Calculated properties

Within r2SCAN meta-GGA, a pair made of boron replacing germanium and a hydrogen interstitial defect in zinc-blende SiGe (an ordered alloy, charge 0, C3v symmetry, atom: the defect's H, with 1 B and 1 Si as neighbours) is found to have an Einstein frequency along the stiffest axis (all other atoms fixed) of 1859 cm⁻¹, a middle principal Einstein frequency of the atom with the rest of the lattice held fixed of 441 cm⁻¹ and an Einstein wavenumber along the softest principal axis (all other atoms fixed) of 440 cm⁻¹.
Within RPBE-D3//r2SCAN+rVV10, GeCl4 adsorbed on hydroxylated monoclinic ZrO2(-111), with 4.5 bridging OH per nm² (coverage 0.75 per nm², intact) (remark: not checked against measurements; a bond of the surface opens) is found to have an adsorbate binding energy E$_{b}$ (more negative = stronger binding) of -1.37 eV.
Within r2SCAN meta-GGA, an O atom (bonded to 1 In, 1 Ga and 1 Zn; 2.85 Å from the defect) at interstitial H (charge +1; as a hydroxyl; nearest metals Zn at 2.3 Å, Ga at 2.5 Å, In at 2.7 Å, Zn at 2.8 Å and Ga at 3.0 Å) in amorphous In-Ga-Zn oxide (In:Ga:Zn = 1:2:1) (remark: not checked against measurements; a learned potential made the glass; includes a lasting rearrangement of the glass; without the cell's charged background, about 0.2 eV higher per unit of positive charge; with the core hole its sign may differ) is found to have an O 1s BE shift (initial state only) vs. mean O BE of the defect-free film of -0.53 eV and an O 1s BE shift (initial state only, same atom, defective minus pristine) of -0.25 eV.
the decomposition of surface-bound Si$_{2}$H$_{6}$ to surface-bound SiH$_{3}$SiH$_{2}$ and H on Mo(110) with 1.7 coadsorbed (CH$_{3}$)$_{3}$CN per nm² (1.75 nm² surface supercell) was studied in harmonic transition-state theory on optB88-vdW//rev-vdW-DF2 (remark: the same calculation in rev-vdW-DF2 missed its lab check on clean surfaces' barriers; the saddle is mainly another motion than the bond's breaking), where its log10(k$_{rev}$/s⁻¹) at 300 °C, per site at unit coverages equals -11.7 and its base-10 logarithm of the reaction probability per incident gas molecule at 300 °C, if not blocked by the layer equals -0.8.
An O atom (neighbours Ga at 1.83 Å (which has 4 O), Zn at 1.89 Å (3 O), Zn at 1.97 Å (4 O); 2.54 Å from the defect) at an O vacancy holding one H (charge -1; as H on metal; the missing O was bonded to 1 Ga and 2 Zn; nearest metals Ga at 1.8 Å, Zn at 2.0 Å, Zn at 2.7 Å, Ga at 3.0 Å and Ga at 3.3 Å) in a-InGaZnO$_{4}$ (cooling rate 3 K/ps) was studied in r2SCAN meta-GGA (remark: such values missed their lab check; a learned potential made the glass; metals trap two of the electrons, and in HSE06 such forms are almost never as stable as charge +1; includes a lasting rearrangement of the glass), where its C_Q(¹⁷O) equals 5.11 MHz and its quadrupolar asymmetry parameter η$_{Q}$ equals 0.63.
Within r2SCAN+rVV10, a freestanding HfO$_{2}$ thin film with (111) surfaces and 5 cation layers derived from the cubic P-43m structure (surface loading of 2 H$_{2}$O for every 44 Å² of each face) (remark: not checked against measurements; the film left that phase as it relaxed, and what it became depends on the search; sensitive to the arrangement of H) is found to have a mean QTAIM charge of the cations in cation plane 1 from the surface with the higher vacuum level of 2.66 e, a mean QTAIM charge of the cations in cation plane 2 from the surface with the higher vacuum level of 2.66 e, a mean QTAIM charge of the cations in cation plane 3 from the surface with the higher vacuum level of 2.66 e, a mean QTAIM charge of the cations in cation plane 4 from the surface with the higher vacuum level of 2.66 e and a mean QTAIM charge of the cations in cation plane 5 from the surface with the higher vacuum level of 2.65 e.
Within RPBE on rescaled rev-vdW-DF2 geometries, Cl in place of one Ni atom 3.4 Å below the ferromagnetic Ni(100) surface (remark: the same calculation in rev-vdW-DF2 missed its lab check on pure metals) is found to have a substitution energy with Cl referenced to HCl(g) − ½ H$_{2}$(g) and Ni to ferromagnetic bulk Ni of 3.41 eV and an energy of segregation from the corresponding site 5.2 Å deep to this site (negative if favorable) of 0.00 eV.
bulk GaAs (F-43m) in which C substitutes for 6.25% of the As (N_C = 1.4×10²¹ cm⁻³) (periodically doped with neutral impurities, r2SCAN cell parameters from before doping, excluding SOC) was studied in HSE06 on r2SCAN geometries (remark: this method missed its lab check), where its theoretical change in the gap between the host-like VBM and CBM on doping equals -0.265 eV.